Computed values

Crystal	Symmetry	Case	Functional	ε_⊥ (normal to the slip plane) at shear strain γ = 15.8% [%]	ε_⊥ (normal to the slip plane) at shear strain γ = 17.5% [%]
AlN	P63mc	wurtzite structure, in shear on (11-22) along [11-2-3], other stresses relaxed	r²SCAN	0.5	0.0